Simulation summary

crystal  symmetry  case  theory  electronic DOS in a window of about ±0.2 eV centered on the Fermi energy [states/eV per atom]
CoNiGe2Si2  R-3m  +3.38% shear strain between [1-100] and [0001]  DFT-r2SCAN  0.184